bare tetragonal SrTiO3(001), TiO2-ended, ordered monolayer of the thiol C10H5F17S (R-SH → RS* + H*, R = 1H,1H,2H,2H-perfluorodecyl, H* on a surface anion); BEEF-vdW on rev-vdW-DF2 geometries (remark: not checked against measurements; a small difference, which magnifies errors); incremental reaction energy per added molecule (1.65 → 2.20 nm⁻², negative if exothermic): -0.9 eV; incremental reaction energy per added molecule (2.20 → 3.30 nm⁻², negative if exothermic): -1.6 eV
bare rutile TiO2(110), ordered monolayer of C6H6O (R-OH → RO* + H*, R = phenyl, H* on a surface anion); BEEF-vdW on rev-vdW-DF2 geometries (remark: not checked against measurements; sensitive to the slab's thickness; a small difference, which magnifies errors); incremental reaction energy per added molecule (2.61 → 3.49 nm⁻², negative if exothermic): -1.0 eV
unpassivated (110) face of rutile-structured SnO2, ordered monolayer of the phosphonic acid C12H11O3P (R-PO(OH)2 → RPO3H* + H*, R = biphenyl-4-yl, H* on a surface anion); r²SCAN+rVV10 on rev-vdW-DF2 geometries (remark: not checked against measurements; sensitive to the slab's thickness; a small difference, which magnifies errors; at one density or more, a proton has passed between the heads, so the equation gives their average form; at one density or more, protons moved, so the layer isn't quite the equation's product); incremental reaction energy per added molecule (2.33 → 3.11 nm⁻², negative if exothermic): -2.8 eV
Si(110), with one H on each top Si atom, ordered monolayer of the alkyne C20H38 (Si-H* + R-C≡CH → Si-CH=CHR*, R = octadecyl); r²SCAN+rVV10 on rev-vdW-DF2 geometries (remark: not checked against measurements; a small difference, which magnifies errors); incremental reaction energy per added molecule (3.19 → 4.79 nm⁻², negative if exothermic): -3.5 eV
bare AlN(10-10), ordered monolayer of the thiol C6H6S (R-SH → RS* + H*, R = phenyl, H* on a surface anion); BEEF-vdW on rev-vdW-DF2 geometries (remark: not checked against measurements; a small difference, which magnifies errors); incremental reaction energy per added molecule (2.59 → 3.24 nm⁻², negative if exothermic): -3.2 eV; incremental reaction energy per added molecule (3.24 → 4.32 nm⁻², negative if exothermic): -2.3 eV
(111) face of bare iridium, ordered monolayer of the thiol C12H10S (R-SH → RS* + ½ H2, R = biphenyl-4-yl); BEEF-vdW on rev-vdW-DF2 geometries (remark: not checked against measurements; a thicker slab probably binds a little more strongly; a small difference, which magnifies errors); incremental reaction energy per added molecule (3.93 → 4.49 nm⁻², negative if exothermic): 1.0 eV; incremental reaction energy per added molecule (4.49 → 5.24 nm⁻², negative if exothermic): 0.5 eV